| Crystal | Space group | Case | Theory | Result |
|---|---|---|---|---|
| GaSb(001) | Pa3̄ | film thickness 11.3 Å | PBE | average distance from each atom to its closest neighbor 2.647 Å; geometric slab thickness excluding atomic radii 9.845 Å; minimum interatomic distance 2.617 Å |
| Fe5Ni3 | C222 | Zn substituting for Fe (site 3 of 4), under +2% of biaxial strain in the (001) plane ({110} on the underlying cubic axes), 5% Zn | PBEsol | mean density of states in a window of roughly ±0.4 eV centred on E_F 1.034 states/eV per atom; near-E_F spin polarization -41.94 %; total magnetization of the cell 55.85 Bohr magnetons; maximum spin magnetic moment on a single atom 2.595 Bohr magnetons |